1. K₃Cd₂SbO₆ in C2/m: r2SCAN+SOC valence-band spin splitting 0.00 meV, valence-band spin-splitting strength α_v 0.00 eV Å, conduction-band spin splitting 0.00 meV, conduction-band spin-splitting coefficient α 0.00 eV Å
2. ScAsO3 in C2/c: r2SCAN+SOC valence-band spin splitting 0.00 meV, valence-band spin-splitting strength α_v 0.00 eV Å, conduction-band spin splitting 0.00 meV, conduction-band spin-splitting coefficient α 0.00 eV Å
3. SeF in P1: r2SCAN+SOC valence-band spin splitting 170 meV, conduction-band spin splitting 36 meV, conduction-band spin-splitting coefficient α 0.31 eV Å
4. Ag2CO3 in C2/c: r2SCAN+SOC valence-band spin splitting 0.00 meV, valence-band spin-splitting strength α_v 0.00 eV Å, conduction-band spin splitting 0.00 meV, conduction-band spin-splitting coefficient α 0.00 eV Å
5. NaCaScF₆ in P4₂nm: r2SCAN+SOC valence-band spin splitting 0.00 meV, conduction-band spin splitting 0.00 meV
6. C₃H₈ClNO₂ in P2₁2₁2₁: r2SCAN+SOC valence-band spin splitting 9 meV, conduction-band spin splitting 0.00 meV
7. Rb₃SBr in Pnma: r2SCAN+SOC valence-band spin splitting 0.00 meV, valence-band spin-splitting strength α_v 0.00 eV Å, conduction-band spin splitting 0.00 meV, conduction-band spin-splitting coefficient α 0.00 eV Å
8. Ba₂SiS₈O₂₈ in P2₁/c: r2SCAN+SOC valence-band spin splitting 0.00 meV, valence-band spin-splitting strength α_v 0.00 eV Å, conduction-band spin splitting 0.00 meV, conduction-band spin-splitting coefficient α 0.00 eV Å